mBJ run on alpha-calcium difluoride, -1% strain applied along the [111] axis finished: calculated E_gap = 10.24 eV [experiment: unstrained CaF2 (Fm-3m): band gap 12.0 eV (298 K)]
DFT (PBEsol) run on WCo4Al5 in P4/mmm finished: ΔH_f = -0.46 eV atom⁻¹
SCAN run on tetragonal TaAsTe in No. 129 finished: electronic DOS in a window of about ±0.2 eV centered on the Fermi energy = 0.596 states/eV per atom
sX-LDA run on monoclinic Be2Si2P3Bi in No. 5 finished: calculated E_gap = 0.62 eV
hybrid DFT (HSE06) run on SiO2 in Cc, +1.5% shear strain between [010] and [001] finished: mean distance to the closest neighbouring atom = 1.605 Å, minimum first-shell coordination distance d_min of Si = 1.602 Å, longest center-to-vertex distance in the Si coordination polyhedron = 1.611 Å
HSE06+D3 run on trigonal Cd3SiS2F6 in No. 164 finished: ρ = 4.330 g/cc, mean distance to the closest neighbouring atom = 1.984 Å, lattice parameter a = 7.398 Å, lattice parameter c = 4.396 Å, mean bond length between the Cd site and its 2 nearest neighbours = 2.383 Å
GAM run on orthorhombic Hg5STe4 in No. 44, ε_biax = +1% in the (010) plane finished: atomic volume = 37.5 Å³ per atom
DFT (r2SCAN) run on Sn8GePb7 in P-4 finished: ρ = 6.870 g/cc, mean distance to the closest neighbouring atom = 2.849 Å, lattice parameter a = 6.682 Å, lattice parameter c = 13.39 Å, mean bond length between the Pb site and its 4 nearest neighbours = 2.918 Å
rev-vdW-DF2 run on rhombohedral TaAlPb2O6 in No. 148 finished: effective mass of electrons = 0.93 m₀
PET-OMat-S (machine-learned potential) run on Zr5In2N3 in R-3m finished: lowest zone-center optical phonon frequency (negative if imaginary) = 55.28 1/cm
hybrid DFT (HSE06) run on tetragonal Al5Cu2Ti in No. 139 finished: atomic volume = 14.4 Å³ per atom
DFT (PBEsol) run on tetragonal Ni2PdTa in No. 123 finished: atomic volume = 13.0 Å³ per atom